First-principles data

Within optB88-vdW//r²SCAN+rVV10, the reaction [C8H20NSi]* + HfCl4 → Cl* + [C8H20NSi]HfCl3* at a full inhibitor layer of butyl(dimethylamino)dimethylsilane (bound by SiMe2(nBu)(NMe2) → SiC8H20N* + ½ H2; 2.0 per nm²) on clean W(110) (1.48 nm² cell) (remark: not checked against measurements) is found to have a reaction energy (from the separated reactants to the adsorbed products) of 0.30 eV. Within r²SCAN-D4//ωB97X-D3(BJ), the gas-phase dissociative ionization e⁻ + SiF4(thf) → SiF4 + THF⁺ + 2 e⁻ (thf: tetrahydrofuran) (remark: not checked against measurements) is found to have a thermochemical threshold energy at 0 K of 9.19 eV. An inhibitor layer of butanethiol (bound by BuSH + OH* → C4H9S* + H2O) on amorphous Ta2O5 with 4.7 OH per nm² (1.27 nm² cell) was studied in HSE06-D3(BJ)//r²SCAN+rVV10 (remark: r2SCAN+rVV10 missed its lab check on layers' densities and losses; one patch of a glass that a learned potential made; the slab has a lower form), where its reaction energy per added molecule (from 0 to 0.8 per nm²) equals -0.50 eV, its reaction energy per added molecule (from 0.8 to 1.6 per nm²) equals -0.25 eV and its reaction energy per added molecule (from 1.6 to 2.4 per nm²) equals -0.06 eV. Within HSE06, interstitial H in zinc-blende ZnS (F-43m) (in its lowest form at each charge) (remark: not checked against measurements) is found to have a relaxation volume (charge -1, Fermi level at the valence band top) of 3.8 Å³, a relaxation volume (charge -1, Fermi level at the conduction band bottom) of -6.3 Å³, a slope of the formation energy with tensile biaxial strain in the (001) plane (charge -1, Fermi level at the valence band top, minimum over orientations) of -17 meV/%, a slope of the formation energy with tensile biaxial strain in the (001) plane (charge -1, Fermi level at the valence band top, maximum over orientations) of -11 meV/%, a slope of the formation energy with tensile strain under uniaxial stress along [110] (charge -1, Fermi level at the valence band top, minimum over orientations) of -17 meV/% and a slope of the formation energy with tensile strain under uniaxial stress along [110] (charge -1, Fermi level at the valence band top, maximum over orientations) of 6 meV/%.